{"formula": "AsCuZr4(101)", "sg": "P4/mcc", "case": "8.3 Å thick film", "xc": "r2SCAN+SOC", "work function φ [eV]": 3.53}
{"formula": "Al4Mg5Zn4(101)", "sg": "I4/m", "case": "3.8 Å thick film", "xc": "LDA", "work function φ [eV]": 3.84}